* Cu2CrSiSe4 (space group Fmm2): DFT (r2SCAN) V/N 21.5 Å^3/atom
* ScCu4In3O8 (space group P2/m), neutral Cu vacancy (site 2 of 2), 32-atom cell: DFT (PBEsol) net magnetic moment of the simulation cell (spin only) 1 μB, maximum local spin moment 0.125 μB
* (001) SbVO₄ surface (space group No. 14), film thickness 7.7 Å: hybrid DFT (HSE06) (remark: not the ground state) VBM depth below vacuum 5.84 eV
* MgZr3N (space group Cmcm), neutral Zr-on-Mg antisite, 30-atom cell, from the pure elements: DFT (r2SCAN) defect formation enthalpy ΔH_f 0.24 eV
* (010) Ga₂PSb surface (space group No. 12), film thickness 7.3 Å: OFR2 work function φ 4.53 eV
* TaNi (space group No. 129): r2SCAN+rVV10 electronic density of states near the Fermi level (within about 0.2 eV) 0.499 states/eV per atom, mean Fermi speed 4.587 10⁵ m/s
* W3Au (space group Fm-3m): DFT (PBEsol) electronic density of states near the Fermi level (within about 0.4 eV) 1.009 states/eV per atom
* PdAu₃ (space group No. 25), neutral O interstitial (Oᵢ), cell size N_atoms = 32: r2SCAN+D3(BJ) electronic density of states near the Fermi level (within about 0.4 eV) 0.361 states/eV per atom
* černýite (CCdTS), Bi replacing Cu (Bi_{Cu}), 1 in every 8 substituted: r2SCAN+SOC (remark: doubtful: it includes the strain energy of another functional's geometry) energy of substitution 2.65 eV
* (010) Mn₂ZrWO₈ surface (space group No. 65), film thickness 10.5 Å: HISS (remark: not the ground state) CBM depth below vacuum 5.23 eV
* Sr₂Ag₃InBi₄ (space group No. 21), Pd replacing Ag (Pd_{Ag}) (4-fold site), 1 in every 9 substituted: DFT (PBEsol) energy of substitution -0.39 eV
* (101) Nb₃IrPt₂ surface (space group No. 123), film thickness 8.2 Å: DFT (r2SCAN) average nearest-neighbor distance 2.730 Å, vertical distance between the film's topmost and bottommost nuclei 7.121 Å, shortest interatomic distance 2.643 Å
* Rh₂Ga₅ (space group No. 2), neutral Rh antisite on the Ga site (Rh_{Ga}) (12-fold site), cell size N_atoms = 28: WC electronic density of states near the Fermi level (within about 0.4 eV) 0.282 states/eV per atom
* (100) Zn₂In₃ surface (space group No. 127), film thickness 7.2 Å: DFT (r2SCAN) E_surf 0.43 J/m2
* Cs₄AsI (space group No. 12): DFT (PBEsol) V/N 56.0 Å^3/atom
* Ti2Pd3Ag (space group P4/mmm): DFT (PBEsol) a 2.830 Å, cell length c 11.39 Å
* Ti3PtO (space group I4/mcm): PBEsol+DMFT long-time d-shell moment in the paramagnet (maximum over sites) 0.267 μB, max. instantaneous d moment 1.609 μB
* LiMnSb (space group No. 129), neutral Sb monovacancy (V_{Sb}), cell size N_atoms = 24: DFT (r2SCAN) (remark: doubtful) net magnetic moment of the simulation cell (spin only) 0.333 μB, maximum local spin moment 4.477 μB
* BaLaGeSn (space group No. 38): AM05 electronic density of states near the Fermi level (within about 0.4 eV) 0.760 states/eV per atom
* Ti₁₂Cu₃Ni (space group No. 139): PET-OMat-S (machine-learned potential) V/N 15.7 Å^3/atom
* Hf₂VRh₅ (space group No. 55): hybrid DFT (HSE06) electronic density of states near the Fermi level (within about 0.4 eV) 0.438 states/eV per atom
* (110) FeRhPd surface (space group No. 129), film thickness 5.7 Å: MACE-MPA-0 (machine-learned potential) E_surf 1.87 J/m2
* ZrP₂O₆F₂ (space group No. 164), two-dimensional structure, 2-layer-thick film: SevenNet-l3i5+D3(BJ) (machine-learned potential) cleaving energy 0.30 J/m2
* Si₁₁C (space group No. 156): DFT (PBEsol) electronic density of states near the Fermi level (within about 0.4 eV) 0.086 states/eV per atom
* defect chalcopyrite manganese thiogallate, Pb replacing Ga (Pb_{Ga}) (site 1 of 2), 1 in every 10 substituted: PET-OMat-S (machine-learned potential) energy of substitution 1.63 eV
* Sc₃ZrGa₁₂ (space group No. 123): hybrid DFT (HSE06) electronic density of states near the Fermi level (within about 0.4 eV) 0.306 states/eV per atom
* Hf₅S₄Se₄Te₂ (space group No. 8): r2SCAN+D3(BJ) a 32.35 Å, lattice constant b 3.748 Å, cell length c 6.366 Å
* K2CaSn2S4 (space group C2/m), (100) surface, 19.5 Å film: DFT (PBEsol) VBM depth below vacuum 4.11 eV
* TiV₂Si₆ (space group No. 21), neutral Si monovacancy (v_{Si}) (next to 5 Si, 3 Ti and 2 V), cell size N_atoms = 36: HISS electronic density of states near the Fermi level (within about 0.4 eV) 0.287 states/eV per atom
* NaLi2Nb3Rh3In3 (space group Imm2): DFT (r2SCAN) shear modulus (VRH average) 64.84 GPa, E_Hill 168.9 GPa, enthalpy of mixing ΔH_mix from the F4̄3m end members LiNbRhIn and NaNbRhIn 5.692 meV atom⁻¹, Poisson's ratio (Hill) 0.302, longitudinal sound velocity v_l (polycrystalline) 5.252 km/s, speed of sound (shear waves, polycrystal) 2.796 km/s
* α-tin(II) fluoride (space group No. 15), Ge replacing Sn (Ge_{Sn}) (3-fold site), 6.25% Ge doping: DFT (LDA) computed largest energy gap near the Fermi level 3.087 eV, computed gap between the highest occupied and lowest unoccupied levels 3.087 eV
* HfSnS₄, P replacing S (P_{S}) (next to 1 Hf and 2 Sn) in a sheet, 6.25% P doping: hybrid DFT (HSE06) computed largest energy gap near the Fermi level 1.468 eV, computed gap between the highest occupied and lowest unoccupied levels 1.468 eV, net magnetic moment of the simulation cell (spin only) 1 μB, maximum local spin moment 0.507 μB